Calculated properties

The (010) face of titanium oxide (TiO2) (Pnma) (7.5 Å film) was studied in DFT (PBE), where its mean distance to the nearest neighbour equals 1.823 Å, its distance between the film's outermost nuclei equals 6.063 Å and its shortest distance between two atoms equals 1.818 Å.